Within PBE0-D3(BJ)//ωB97X-D3(BJ), Cl⁻ production by DEA to gas-phase TiCl3(NCO) with TiCl2(NCO) as the neutral fragment (remark: not checked against measurements) is found to have a thermochemical threshold energy at 0 K of 0.34 eV.

Within ωB97M-V//ωB97X-D3(BJ), the gas-phase ion-pair formation e⁻ + Ta(NtBu)(NEt2)3 → Ta(NtBu)(NEt2)2⁻ + NEt2⁺ (rearranged) + e⁻ (remark: not checked against measurements) is found to have a thermochemical threshold energy at 0 K of 8.58 eV.

the gas-phase ion-pair formation e⁻ + GeMe3(SiMe3) → GeMe2(SiMe3)⁺ + CH3⁻ + e⁻ was studied in PBE0-D3(BJ)//ωB97X-D3(BJ) (remark: not checked against measurements), where its thermochemical threshold energy at 0 K equals 9.27 eV.

Within ωB97M-V//ωB97X-D3(BJ), the gas-phase dissociative ionization e⁻ + GaCl(OH2) → GaCl + H2O⁺ + 2 e⁻ (remark: not checked against measurements) is found to have a thermochemical threshold energy at 0 K of 12.77 eV.

Within ωB97M-V//ωB97X-D3(BJ), the gas-phase dissociative ionization e⁻ + BHMe → BMe + H⁺ + 2 e⁻ (remark: not checked against measurements) is found to have a thermochemical threshold energy at 0 K of 16.50 eV.

the gas-phase ion-pair formation e⁻ + ZnMe → Zn⁺ + CH3⁻ + e⁻ was studied in ωB97M-V//ωB97X-D3(BJ) (remark: not checked against measurements), where its thermochemical threshold energy at 0 K equals 10.02 eV.

O⁺ fragment ion production via e⁻ + OsOF3 → OsF3 + O⁺ + 2e⁻ in the gas phase was studied in ωB97M-V//ωB97X-D3(BJ) (remark: not checked against measurements), where its thermochemical threshold energy at 0 K equals 18.90 eV.

the gas-phase ion-pair formation e⁻ + IrOBr4 → IrBr4⁺ + O⁻ + e⁻ was studied in B2GP-PLYP-D3(BJ)//ωB97X-D3(BJ) (remark: not checked against measurements), where its thermochemical threshold energy at 0 K equals 10.35 eV.

dissociative electron attachment to gas-phase SnFCl2 yielding SnCl2⁻ + F was studied in PBE0-D3(BJ)//ωB97X-D3(BJ) (remark: not checked against measurements), where its thermochemical threshold energy at 0 K equals 1.22 eV.

Within B2GP-PLYP-D3(BJ)//ωB97X-D3(BJ), the gas-phase dissociative ionization e⁻ + CoCp(CO) → CoCp + CO⁺ + 2 e⁻ (remark: not checked against measurements) is found to have a thermochemical threshold energy at 0 K of 16.12 eV.

Within ωB97M-V//ωB97X-D3(BJ), the gas-phase ion-pair formation e⁻ + IrCp(C2H4)2 → Ir(C2H4)2⁺ + Cp⁻ + e⁻ (remark: not checked against measurements; a ground state's spin is unsure) is found to have a thermochemical threshold energy at 0 K of 9.53 eV.

electron-impact ion-pair formation from gas-phase SiHClBrI giving SiClBrI⁺ and H⁻ was studied in B2GP-PLYP-D3(BJ)//ωB97X-D3(BJ) (remark: not checked against measurements), where its thermochemical threshold energy at 0 K equals 10.58 eV.